DFT results

With PET-OMAD-S (machine-learned potential), we obtain for Mo4As7P (space group P3m1, No. 156) a G_VRH of 36.49 GPa, a Hill-averaged Young's modulus of 97.70 GPa, a maximum zone-centre vibrational frequency of the computational cell of 416.5 cm^-1, an energy of mixing ΔE_mix (reference states: MoAs2 and MoP2, both in space group P-6m2) of 0.820 meV atom⁻¹, a polycrystalline Poisson's ratio ν (Hill average) of 0.339 and a polycrystalline longitudinal sound velocity of 4.572 km s⁻¹.

With rVV10, we obtain for CdThBr6 (space group C2/m) a G_VRH of 9.64 GPa, a Hill-averaged Young's modulus of 24.94 GPa and a polycrystalline Poisson's ratio ν (Hill average) of 0.294.

With PET-MAD-S 1.6+D3(BJ) (machine-learned potential), we obtain for Na2LiAs (space group P63/mmc, No. 194) a G_VRH of 23.93 GPa, a Hill-averaged Young's modulus of 55.79 GPa, a single-crystal elastic constant C11 of 68.40 GPa, a single-crystal elastic constant C12 of 12.65 GPa, a single-crystal elastic constant C13 of 8.01 GPa and a single-crystal elastic constant C33 of 57.82 GPa.

Calculations on Ni3Sn2Pb (space group R32, No. 155) with PET-OMat-S (machine-learned potential) yield a G_VRH of 34.38 GPa, a Hill-averaged Young's modulus of 92.50 GPa, a single-crystal elastic constant C11 of 130.4 GPa, a single-crystal elastic constant C12 of 93.11 GPa, a single-crystal elastic constant C13 of 74.17 GPa and a single-crystal elastic constant C33 of 153.6 GPa.